Formula	Space group	Method	V/N [Å^3/atom]
YPd9Au2	P4/mmm	r2SCAN	16.1